{"compound": "2H-WS2", "space_group": "P63/mmc", "system": "interstitial Ti, under the most favourable growth conditions for the dopant, Δμ_Ti = -2.13 eV relative to the elemental phase", "method": "r²SCAN+rVV10 with HSE06 band edges", "remark": "a lower state may be missing; not checked against measurements", "formation energy with Fermi level at valence band top (charge +3) [eV]": 2.26, "formation energy with Fermi level at valence band top (charge +2) [eV]": 1.94, "formation energy with Fermi level at valence band top (charge +1) [eV]": 2.83, "formation energy with Fermi level at valence band top (charge 0) [eV]": 4.39, "formation energy with Fermi level in mid gap [eV]": 3.52}
{"compound": "θ-CuAl2(110) homojunction with Al/Al2 terminations and an interfacial H coverage of 8.2 atoms nm⁻²", "system": "stack given from the bottom upwards, close-packed rows aligned", "method": "DFT (r2SCAN)", "remark": "this method missed its lab check; an idealized interface", "work of separation (at the weakest cut) [J/m²]": 1.61}
{"compound": "cubic Au", "space_group": "Fm-3m", "system": "substitutional Pt impurity", "method": "RPBE", "remark": "the same calculation in PBEsol missed its lab check", "relaxation volume [Å³]": -3.1, "slope of the formation energy with tensile biaxial strain in the (111) plane [meV/%]": 14, "slope of the formation energy with tensile strain under uniaxial stress along [100] [meV/%]": 2}
{"compound": "reaction Ru(C2H5)Cp(CO)2* → Ru(C2H5)Cp(CO)* + CO* on Ru(0001) precovered with 3.1 C2H5 per nm²", "system": "A = 1.59 nm²", "method": "rev-vdW-DF2", "remark": "this method missed its lab check on clean surfaces' barriers; the barrier may be too high, as the path starts above the reactants' lowest state", "activation barrier from the adsorbed reactant [eV]": 0.57, "energy of the transition state relative to the gas-phase reactant [eV]": -2.16, "energy of the transition state less that on the clean surface, both relative to the gas [eV]": 0.52}
{"compound": "gas-phase dissociative electron attachment e⁻ + SiMe2(OEt)2 → SiMe2(OEt)⁻ + OEt", "method": "B2GP-PLYP-D3(BJ)//ωB97X-D3(BJ)", "remark": "not checked against measurements; a structure keeps a stray imaginary mode", "thermochemical threshold energy at 0 K [eV]": 4.29}
{"compound": "amorphous In-Ga-Zn-O (In:Ga:Zn = 1:3:2)", "system": "O atom (bonded to 1 In, 1 Ga and 1 Zn; 3.02 Å from the defect) at interstitial H (charge -1; as H on metal; nearest metals In at 1.8 Å, Zn at 2.0 Å, In at 2.8 Å, Ga at 2.9 Å and Zn at 3.2 Å)", "method": "DFT (r2SCAN)", "remark": "not checked against measurements; a learned potential made the glass; usually not the lowest form at this charge; without the cell's charged background, about 0.2 eV higher per unit of positive charge; with the core hole its sign may differ", "initial-state O 1s binding-energy shift (relative to its element's mean in the defect-free film) [eV]": -0.32, "initial-state O 1s binding-energy shift (relative to the same atom without the defect) [eV]": -0.13}
{"compound": "SiCl2 surface species on tetragonal MoSi2(110) with Mo and Si in the outermost layer", "method": "r²SCAN+rVV10//rev-vdW-DF2", "remark": "the same calculation in rev-vdW-DF2 missed its lab check on binding energies", "harmonic free energy of adsorption at 10 Pa (200 °C) [eV]": -1.38, "harmonic free energy of adsorption at 10 Pa (300 °C) [eV]": -1.12, "harmonic free energy of adsorption at 10 Pa (400 °C) [eV]": -0.87}
{"compound": "M-phase (P21/c) HfO2 (111) film with 5 layers of metal ions and vacuum on both sides", "system": "surface loading of 1 H2O for every 49 Å² of each face", "method": "LDA on r²SCAN+rVV10 geometries", "remark": "not checked against measurements", "energy relative to the bulk monoclinic (P21/c) phase and free H2O at 0 K [meV per cation]": 284.7}
{"compound": "Ge", "space_group": "Fd-3m", "system": "ordered alloy with Sn on 1 of 2 Ge sites, neutral GeSn cell of symmetry F-43m, in shear on (111) along [11-2], other stresses relaxed", "method": "DFT (r2SCAN)", "strain normal to the plane (at 1.4% shear strain) [%]": 0.0, "strain normal to the plane (at 3.5% shear strain) [%]": 0.0, "strain normal to the plane (at 7% shear strain) [%]": 0.1, "strain normal to the plane (at 10.5% shear strain) [%]": 0.2, "strain normal to the plane (at 14% shear strain) [%]": 0.3, "strain normal to the plane (at 17.5% shear strain) [%]": 0.3}
{"compound": "cubic NiSi2", "space_group": "Fm-3m", "system": "B randomly substituted for Si, 9% of Si sites, equivalent to 5.8 per 100 total lattice sites", "method": "r²SCAN on PBEsol geometries", "rough share of the projected density of states at the Fermi level (on Ni) [%]": 66, "rough share of the projected density of states at the Fermi level (on Si) [%]": 31, "rough share of the projected density of states at the Fermi level (on B) [%]": 3}
{"compound": "reaction Rh(Me-amd)(CO)* → Rh(Me-amd)* + CO* on Si-terminated MnP-type RhSi(011) (axes b < a < c)", "system": "Me-amd: N,N'-dimethylacetamidinate", "method": "RPBE//rev-vdW-DF2", "remark": "this method puts whole depositions too far uphill", "reaction energy (each species adsorbed separately) [eV]": 0.53}
{"compound": "gaseous MoCl3", "system": "10 Pa in a N2 background of 100 Pa", "method": "unimolecular rate theory on CCSD(T)//PBE0-D3(BJ)", "remark": "the same calculation in ωB97M-V missed its lab check on main-group rates", "log10 of an upper bound on the total one-step unimolecular decomposition rate in s⁻¹ (100 °C)": -38.5, "log10 of an upper bound on the total one-step unimolecular decomposition rate in s⁻¹ (200 °C)": -27.7, "log10 of an upper bound on the total one-step unimolecular decomposition rate in s⁻¹ (300 °C)": -20.7, "log10 of an upper bound on the total one-step unimolecular decomposition rate in s⁻¹ (400 °C)": -15.9}